Computed values

- Ca2RhCuGa (space group Imm2, no. 44): HISS (remark: without LO-TO splitting) highest optical phonon frequency at Γ 236 cm⁻¹
- W2CuNi (space group Pmm2, no. 25): DFT (PBEsol) (remark: doubtful: differences from other cells or methods may come from unequal k-meshes, smearings or other settings; without LO-TO splitting) highest optical phonon frequency at Γ 247 cm⁻¹
- Sr2CuAg (space group P4/mmm, no. 123): PET-OMAD-S (machine-learned potential) (remark: without LO-TO splitting) highest optical phonon frequency at Γ 130 cm⁻¹
- Na2CN2 (disodium cyanamide) (space group C2/m, no. 12): GAM (remark: without LO-TO splitting) highest optical phonon frequency at Γ 2106 cm⁻¹